DFT results

MACE-MPA-0 (machine-learned potential) gives V3RuNi3Si5 (R3m) a formation energy of -0.2 eV per atom. OFR2 predicts that Ag8Ga (I4/mmm) (remark: doubtful: it includes the strain energy of another functional's geometry) has a formation energy of 0.0 eV per atom.